Simulation summary

| Crystal | Space group | Case | Method | Remark | Result |
|---|---|---|---|---|---|
| tetragonal Sc2YN3 | P4/mmm | (100) in-plane biaxial strain of -0.75% | HSE | - | computed band gap 0.81 eV |
| AlBNP | P-6m2 | - | PBE+D3(BJ) | - | lattice constant a 3.157 Å; lattice constant c 6.503 Å; density 2.449 g/cm³; mean distance to the nearest neighbour 1.822 Å; shortest distance from P to its first shell of neighbours 1.822 Å; longest distance from P to its first shell of neighbours 1.822 Å |
| hcp Co | P63/mmc | +1.2% biaxial strain in the (0001) plane | PET-OMat-S (machine-learned potential) | - | energy relative to the unstrained cell 3.472 meV/atom; mean in-plane stress, positive in tension 4.239 GPa |
| trigonal NbTaTiC3 | P3m1 | - | SevenNet-0 (machine-learned potential) | - | volume 11.0 Å³ per atom |
| tetragonal RuTiBa2O6 | P4/mmm | - | rVV10 | - | magnetic moment 0.08 μB per atom |
| TaMoS2Se2 | P-6m2 | - | PBE+D3(BJ) | - | volume 19.2 Å³ per atom |
| trigonal GeHfO4 | P-3m1 | pressurized to 2 GPa | GGA-PBE | doubtful | computed band gap 2.67 eV |
| trigonal RuTaN2 | P3m1 | - | PET-MAD-S 1.6 (machine-learned potential) | - | elastic constant C44 7.40 GPa; Poisson's ratio (Hill average) 0.438 |